Simulation summary

When the bond scission of adsorbed IrF$_{5}$ that gives IrF$_{4}$* and F* on iridium (211) is calculated with rev-vdW-DF2, the Ir-F distance in the transition state (breaking bond) is 2.46 Å, the magnitude of the transition state's imaginary frequency (rigid slab) is 172 cm-1, the net Bader charge on the adsorbate in the transition state is -1.37 e and the zero-point correction to the forward barrier is -0.04 eV. When the reaction Ru(CH2CHCHCH2)(PhEt)(g) + 16 O2(g) → Ru(s) + 12 CO2(g) + 8 H2O(g) (PhEt: ethylbenzene) is calculated with ωB97M-V with measured sublimation enthalpies (remark: this method missed its lab check), the reaction enthalpy at 298 K is -69.92 eV. When electron-impact dissociative attachment of MoF$_{3}$Cl$_{3}$ gas forming MoF$_{2}$Cl$_{3}$ and F⁻ is calculated with B2GP-PLYP-D3(BJ)//ωB97X-D3(BJ) (remark: not checked against measurements), the thermochemical threshold energy at 0 K is -0.18 eV. When a Hf atom (in Cl3Hf; bonded to 3 Cl, and to 2 F and O of the surface) of reacted HfCl4 (split into Cl3Hf (on F and O) and Cl (on Al)) on Al$_{2}$O$_{3}$ (amorphous, 7.2 surface F per nm²) (adsorption density 0.90 nm⁻²) is calculated with HSE06 ΔSCF on r2SCAN+rVV10 geometries (remark: its lab check passed, but had no case like this; one small patch, and a learned potential made the glass; the surface is metastable, as it has a lower form; its calibration, in a metal, may not carry over; other products may be lower; less sure for a transition metal in a compound), the core-level Hf 4f7/2 binding energy (from the vacuum level of the adsorbate-free surface, calibrated to one measured line) is 24.03 eV. When the gas-phase dissociation IrCp(C2Me2)(CO)⁻ (rearranged) → IrCp(C2Me2)⁻ + CO (C2Me2: 2-butyne) is calculated with ωB97M-V//ωB97X-D3(BJ) (remark: not checked against measurements; far from the other functionals), the dissociation energy at 0 K is 1.10 eV. When diffusion of the interstitial H along the Σ3 (111)[1-10] symmetric tilt grain boundary in CsCl-type RuAl is calculated with r2SCAN meta-GGA (remark: not checked against measurements), the segregation energy from the same defect in bulk RuAl (negative if bound) is -0.04 eV. We ran transition-state theory on r2SCAN+rVV10 on tricarbonyl(trimethylenemethane)ruthenium adsorbed on a full inhibitor layer of 2,2,6,6-tetramethyl-3,5-heptanedione (enol) (bound by Hthd → C11H19O2* + ½ H2; 1.3 per nm²), less one molecule per cell, on bare Cu(111) (1.48 nm² cell) (remark: not checked against measurements; the inhibitors move aside, over an unknown barrier; with estimated vibrations) and found that its Arrhenius activation energy of molecular desorption (250 °C) is 1.29 eV, its log10 of the prefactor of molecular desorption in s⁻¹ (250 °C) is 17.6, its log10 of the rate constant of molecular desorption in s⁻¹ (150 °C) is 2.2, its log10 of the rate constant of molecular desorption in s⁻¹ (250 °C) is 5.2 and its log10 of the rate constant of molecular desorption in s⁻¹ (350 °C) is 7.2. When Fe on Hf's site in monoclinic HfO2 (P21/c) (charge -1, spin 5/2, about C1 symmetry, nucleus: O with 3 Hf at 2.11 to 2.23 Å and 1 Fe at 2.20 Å, 2.2 Å from the atom with the most spin) is calculated with PBEsol on HSE06 geometries, the isotropic ¹⁷O hyperfine coupling a is -7.77 MHz, the axial ¹⁷O hyperfine coupling b (A∥ = a + 2b) is -2.78 MHz, the quadrupole coupling eQVzz/h of ¹⁷O is -1.04 MHz and the net spin on the atom (in its Voronoi cell) is 0.093 electrons.